Calculated properties

At the sX-LDA level, Si6C3Sn2Ge (Fmm2) (remark: doubtful: it includes the strain energy of another functional's geometry) shows a Si2CSn–Si2CGe mixing energy (Fmm2 endmembers as reference) of 1.346 meV/atom.